Computed values

Si2N2O in Cmc21, vacancy of Si, charge +1, spin 1/2, about C1 symmetry by hybrid DFT (HSE06) (remark: the state is in doubt) => net spin on all the N atoms 0.20 electrons, net spin on all the O atoms 0.81 electrons, net spin on all the Si atoms -0.01 electrons
beta-trisilicon tetranitride, Si vacancy (V_{Si}), Q = -3, S = 1/2, point group ~Cs by r2SCAN on HSE06 geometries => net spin on all the N atoms 0.97 electrons, net spin on all the Si atoms 0.03 electrons